DFT results

formula, system, method, remark, result
clean TiN(100), "MoCl5 adsorbed on a full inhibitor layer of diethyl disulfide (bound by Et2S2 → 2 C2H5S*; 2.8 per nm²), less one molecule per cell,, 1.78 nm² cell, gas at 10 Pa", transition-state theory on rev-vdW-DF2//r2SCAN+rVV10, "not checked against measurements; the adsorbed precursor is ionized, so this holds only at about one per cell; with estimated vibrations", "log10 of the equilibrium fractional coverage by the intact molecule, ignoring reactions (400 °C) -3.0"
bare Mo(110), "(tert-butylimido)tris(dimethylamido)tantalum adsorbed on a full inhibitor layer of (dimethylamino)trimethylsilane (bound by SiMe3(NMe2) → SiC5H14N* + ½ H2; 2.0 per nm²), less one molecule per cell,, 1.54 nm² cell, gas at 10 Pa", transition-state theory on rev-vdW-DF2//r2SCAN+rVV10, not checked against measurements; with estimated vibrations, "log10 of the equilibrium fractional coverage by the intact molecule, ignoring reactions (250 °C) 0.0"
clean Pt(111), "(1,3-cyclohexadiene)(p-cymene)ruthenium adsorbed, 1.07 nm² cell, gas at 10 Pa", transition-state theory on r2SCAN+rVV10, crowded by its periodic images; its electronic state is in doubt; the adsorbed molecule has a nearly broken bond, "log10 of the equilibrium fractional coverage by the intact molecule, ignoring reactions (250 °C) 0.0"
a-HfO₂ (6.7 OH/nm²), "tetrakis(dimethylamido)hafnium adsorbed on a full inhibitor layer of FC6H4NH2 (bound by FC6H4NH2 + OH* → C6H5NF* + H2O; 3.3 per nm²), 1.19 nm² cell, gas at 10 Pa", transition-state theory on HSE06-D3(BJ)//r2SCAN+rVV10, not checked against measurements; one patch of a glass that a learned potential made; with estimated vibrations, "log10 of the equilibrium fractional coverage by the intact molecule, ignoring reactions (250 °C) -7.9"
wurtzite-type CoO(0001) surface with a bridging OH coverage of 5.7 nm⁻² (model of the native oxide of Co), "HfCl4 adsorbed on a full inhibitor layer of 3-hexyne (bound by hexyne + H* → C6H11*; 2.8 per nm²), less one molecule per cell,, 1.40 nm² cell, gas at 10 Pa", transition-state theory on r2SCAN+rVV10, not checked against measurements; with estimated vibrations, "log10 of the equilibrium fractional coverage by the intact molecule, ignoring reactions (250 °C) 0.0"
clean Cu(111), "tricarbonyl(trimethylenemethane)ruthenium adsorbed on a full inhibitor layer of 1,3-diisopropylimidazol-2-ylidene (bound by IiPr → IiPr*; 1.3 per nm²), less one molecule per cell,, 1.48 nm² cell, gas at 10 Pa", transition-state theory on rev-vdW-DF2//r2SCAN+rVV10, not checked against measurements; with estimated vibrations, "log10 of the equilibrium fractional coverage by the intact molecule, ignoring reactions (250 °C) -9.0"
clean Co(0001), "trimethoxy(propyl)silane adsorbed, 1.47 nm² cell, gas at 10 Pa", transition-state theory on optB88-vdW//r2SCAN+rVV10, not checked against measurements, "log10 of the equilibrium fractional coverage by the intact molecule, ignoring reactions (250 °C) -3.5"
clean W(110), "tetrakis(dimethylamido)hafnium adsorbed on a full inhibitor layer of phenol (bound by phenol → C6H5O* + ½ H2; 2.7 per nm²), less one molecule per cell,, 1.48 nm² cell, gas at 10 Pa", transition-state theory on r2SCAN+rVV10, not checked against measurements; its electronic state is in doubt; with estimated vibrations, "log10 of the equilibrium fractional coverage by the intact molecule, ignoring reactions (250 °C) -5.5"
amorphous Si₃N₄ with surface densities of 4.3 NH₂ and 4.3 NH per nm², "(cyclopentadienyl)tris(dimethylamido)hafnium adsorbed on a full inhibitor layer of octylphosphonic acid (bound by OctPO3H2 + NH2* → PC8H18O3* + NH3; 4.3 per nm²), 1.16 nm² cell, gas at 10 Pa", transition-state theory on HSE06-D3(BJ)//r2SCAN+rVV10, not checked against measurements; one patch of a glass that a learned potential made; the slab has a lower form; with estimated vibrations, "log10 of the equilibrium fractional coverage by the intact molecule, ignoring reactions (250 °C) -10.1"
bare CoSi₂(111) slab with a Si-Co-Si top trilayer, "tetrakis(dimethylamido)hafnium adsorbed on a full inhibitor layer of (dimethylamino)trimethylsilane (bound by SiMe3(NMe2) → SiC5H14N* + H*; 2.7 per nm²), less one molecule per cell,, 1.10 nm² cell, gas at 10 Pa", transition-state theory on r2SCAN+rVV10, not checked against measurements; with estimated vibrations, "log10 of the equilibrium fractional coverage by the intact molecule, ignoring reactions (250 °C) -4.8"
hydroxylated h-La₂O₃(0001) with 10.0 OH nm⁻², "tetrakis(dimethylamido)hafnium adsorbed on a full inhibitor layer of aniline (bound by aniline + OH* → C6H6N* + H2O; 3.3 per nm²), 1.20 nm² cell, gas at 10 Pa", transition-state theory on rev-vdW-DF2//r2SCAN+rVV10, "not checked against measurements; the slab has a lower form; the surface has many forms, and lower ones may exist; with estimated vibrations", "log10 of the equilibrium fractional coverage by the intact molecule, ignoring reactions (250 °C) -9.7"
"bare cubic TaN(100), distorted", "(benzene)(1,3-cyclohexadiene)ruthenium adsorbed, 1.54 nm² cell, gas at 10 Pa", transition-state theory on r2SCAN+rVV10, not checked against measurements; a structure isn't fully relaxed; crowded by its periodic images; the adsorbed molecule has a nearly broken bond; the ideal slab's distortion is peculiar to this cell, "log10 of the equilibrium fractional coverage by the intact molecule, ignoring reactions (250 °C) 0.0"
"methylated a-SiO₂ representing SiOCH, with surface densities of 2.8 nm⁻² for Si-CH₃ and 1.4 nm⁻² for OH", "HCl adsorbed on a full inhibitor layer of acetic acid (bound by AcOH + OH* → C2H3O2* + H2O; 0.7 per nm²), 1.45 nm² cell, gas at 10 Pa", transition-state theory on ωB97M-V//r2SCAN+rVV10, r2SCAN+rVV10 missed its lab check on layers' densities and losses; one patch of a glass that a learned potential made; the slab may have a lower form, "log10 of the equilibrium fractional coverage by the intact molecule, ignoring reactions (250 °C) -7.4"
amorphous MoO3 with 4.1 OH per nm² (a model of molybdenum's native oxide), "bis(ethylbenzene)molybdenum adsorbed, 1.46 nm² cell, gas at 10 Pa", transition-state theory on r2SCAN+rVV10, not checked against measurements; one patch of a glass that a learned potential made, "log10 of the equilibrium fractional coverage by the intact molecule, ignoring reactions (250 °C) 0.0"
(0001)-oriented wurtzite ZnO with a hydroxyl-terminated surface carrying 5.6 bridged OH groups/nm², "tricarbonyl(2,3-dimethylbutadiene)ruthenium adsorbed, 1.08 nm² cell, gas at 10 Pa", transition-state theory on rev-vdW-DF2//r2SCAN+rVV10, "not checked against measurements; a lower, reacted state exists; the polar slab has an unscreened field", "log10 of the equilibrium fractional coverage by the intact molecule, ignoring reactions (250 °C) -8.9"
clean Ru(0001), "bis(ethylcyclopentadienyl)ruthenium adsorbed on a full inhibitor layer of (dimethylamino)dimethyl(octyl)silane (bound by SiMe2(nOct)(NMe2) → SiC12H28N* + ½ H2; 1.9 per nm²), 1.57 nm² cell, gas at 10 Pa", transition-state theory on rev-vdW-DF2//r2SCAN+rVV10, "not checked against measurements; the inhibitors move aside, over an unknown barrier; with estimated vibrations", "log10 of the equilibrium fractional coverage by the intact molecule, ignoring reactions (250 °C) -5.9"